- rhodochrosite (MnCO3), (01-12) surface, terminated by a half layer of CO, with O beneath, from the bulk band edges: r2SCAN+U ionization potential (IP) 7.05 eV